Calculated properties

Crystal; Space group; System; Functional; Remark; Net spin on all the Hf atoms [electrons]; Net spin on all the La atoms [electrons]; Net spin on all the O atoms [electrons]; Net spin on all the Si atoms [electrons]; Net spin on all the Zr atoms [electrons]
ordered Hf0.5Zr0.5O2; Pc; Si replacing Hf neighboring La replacing Zr, polar o-phase, (001) planes stacked Hf/Zr/Hf/Zr, q = 0, spin state S = 1/2, local symmetry ~C1; hybrid DFT (HSE06); a lower, rearranged state exists; -0.02; 0.00; 1.03; 0.00; -0.01